Computed values

* clean Ru(0001) surface, surface Ru atom (bonded to 9 Ru, and to O of the adsorbate; level with the adsorbate-free surface's top heavy atom) beside intact adsorbed tBuOH, adsorbed at a surface density of 0.99 × 10¹⁴ per cm²: r²SCAN ΔSCF on r²SCAN+rVV10 geometries (remark: its lab check passed, but had no case like this) binding energy of the Ru 3d5/2 photoemission line (zero at the Fermi level, calibrated using one measured line) 279.81 eV, Ru 3d5/2 relative binding energy (substrate line set to zero) -0.18 eV, Ru 3d5/2 XPS shift due to initial-state effects, measured from the substrate's own peak -0.13 eV, final-state term of ΔEB(Ru 3d5/2) relative to the substrate peak -0.05 eV